trigonal In2GaAlSb4 (space group No. 156) | PET-MAD-S 1.6 (machine-learned potential) | frequency of the lowest Γ-point optical mode (negative values denote imaginary frequencies) 31.62 1/cm
B2 WMo, -1.5% strain applied along the [111] axis | PBE | frequency of the lowest Γ-point optical mode (negative values denote imaginary frequencies) 178.9 1/cm
rutile SnO2 (space group No. 136), (001) biaxial strain, ε = +1.6% | MACE-MPA-0 (machine-learned potential) | frequency of the lowest Γ-point optical mode (negative values denote imaginary frequencies) 125.1 1/cm
SrCeO3 (space group P3m1), -1% biaxial strain in the (0001) plane | PBE | frequency of the lowest Γ-point optical mode (negative values denote imaginary frequencies) 107.7 1/cm | one-third of the trace of the high-frequency dielectric tensor 5.671 | orientationally averaged refractive index in the long-wavelength limit 2.381
TaNbC2 (space group P4/mmm), +0.75% uniaxial strain along [110] | r2SCAN | frequency of the lowest Γ-point optical mode (negative values denote imaginary frequencies) 175.7 1/cm
orthorhombic SnSi3 (space group No. 42), (010) biaxial strain, ε = +1.5% | GFN1-xTB (tight binding) | frequency of the lowest Γ-point optical mode (negative values denote imaginary frequencies) 78.42 1/cm
epsilon-In2S3 | MACE-MPA-0 (machine-learned potential) | frequency of the lowest Γ-point optical mode (negative values denote imaginary frequencies) 57.43 1/cm
Zn2SSe (space group P-4m2), +1.5% biaxial strain in the (110) plane | PBE | frequency of the lowest Γ-point optical mode (negative values denote imaginary frequencies) 77.88 1/cm | one-third of the trace of the high-frequency dielectric tensor 6.654 | orientationally averaged refractive index in the long-wavelength limit 2.579
orthorhombic Ge2HfTiO6 (space group No. 25) | SevenNet-0 (machine-learned potential) | frequency of the lowest Γ-point optical mode (negative values denote imaginary frequencies) -175.3 1/cm
Mg5S4Te (space group I4/m) | SevenNet-l3i5 (machine-learned potential) | frequency of the lowest Γ-point optical mode (negative values denote imaginary frequencies) 68.16 1/cm
hexagonal Ta4ZrN5 (space group No. 187) | PET-OMat-S (machine-learned potential) | frequency of the lowest Γ-point optical mode (negative values denote imaginary frequencies) 72.50 1/cm
wurtzite InAs (space group No. 186), (0001) biaxial strain, ε = +0.5% | SevenNet-0 (machine-learned potential) | frequency of the lowest Γ-point optical mode (negative values denote imaginary frequencies) 44.67 1/cm
rock-salt PbTe, -2.4% strain applied along the [001] axis | r2SCAN | frequency of the lowest Γ-point optical mode (negative values denote imaginary frequencies) 27.41 1/cm
B2 HfRu (space group Pm-3m), -3% biaxial strain in the (110) plane | r2SCAN | frequency of the lowest Γ-point optical mode (negative values denote imaginary frequencies) 168.3 1/cm
hcp Au | PBE | frequency of the lowest Γ-point optical mode (negative values denote imaginary frequencies) 40.42 1/cm
tetragonal AgAlCl4 (space group No. 112) | PBE | frequency of the lowest Γ-point optical mode (negative values denote imaginary frequencies) 16.39 1/cm